Computed values

Task: estimate the r2SCAN meta-GGA result for a (411)-oriented surface of Sn₄Ag₄Ba₃ in Immm, no. 71.
Answer: electron work function 3.4 eV

Q: What does r2SCAN+rVV10 give for YbSn in P4/mmm?
A: The ΔEf is -0.8 eV atom⁻¹.

Task: estimate the the study of doping limits (r2SCAN, against HSE06's band edges) result for B20 RuGe in P2₁3, no. 198.
Answer: n-type doping limit (E_CBM − EF) 0.01 eV, lowest Fermi level attainable by p-type doping, referenced to the VBM -1.24 eV and minimum of the electron and hole doping limits -1.24 eV

Q: What does r2SCAN meta-GGA give for CuTaTi in P4/nmm, no. 129?
A: The shear modulus is 60 GPa and the modulus of elasticity in tension is 161 GPa.

Task: estimate the DD-RSH-CAM with spin-orbit coupling result for ordered In₀.₅GaAl₀.₅O₃ in Pna2₁, no. 33.
Answer: calculated excess of the smallest direct bandgap over the fundamental bandgap at the DD-RSH-CAM level 0.00 eV

Task: estimate the DD-r2SCANH with spin-orbit coupling result for Sn₃SrSe₄ in Pm, no. 6.
Answer: Eg^dir − Eg (DD-r2SCANH) 0.04 eV

Q: What does r2SCANh give for EuMoO4 in I41/a?
A: The V/N is 14 A^3/atom.

Task: estimate the r2SCAN meta-GGA result for a (101)-oriented surface of Ga₃IrSr in I4mm, no. 107.
Answer: surface energy per unit area 1.1 J m⁻²

Task: estimate the r2SCAN meta-GGA result for Ga₂ZnAu₂ in P6₃/mmc, no. 194.
Answer: ΔEf -0.2 eV atom⁻¹

Q: What does r2SCAN meta-GGA give for a (101̄4)-oriented surface of TiCaO₃ in R3c, no. 161 (remark: may be polar)?
A: The surface energy per unit area is 1.6 J m⁻².

Q: What does r2SCAN+U give for BaNi2F6 in P-31m?
A: The V/N is 15 A^3/atom.

Task: estimate the the study of doping limits (r2SCAN+rVV10, against HSE06's band edges) result for Al₂Ca₃N₄ in C2/c, no. 15.
Answer: n-type doping limit (E_CBM − EF) 0.59 eV and lowest Fermi level attainable by p-type doping, referenced to the VBM 0.26 eV

Task: estimate the r2SCAN+rVV10 result for In₃₂P₃₁S in P4̄3m, no. 215.
Answer: shear modulus 29 GPa and modulus of elasticity in tension 75 GPa

Task: estimate the DD-r2SCANH result for Sm3TaO7 in C2221 (remark: 4f levels left out).
Answer: Eg^dir − Eg (DD-r2SCANH) 0.25 eV

Q: What does r2SCAN meta-GGA give for AgTe₃ in Im3̄m, no. 229?
A: The calculated electronic band gap is 0.0 eV.
Measurements on AgTe3 (phase not stated) find a band gap of 0 eV (a metal, no gap).

Q: What does r2SCAN meta-GGA give for TlLiSe in P4/nmm, no. 129?
A: The net magnetic moment μ is 0.0 Bohr magnetons per atom.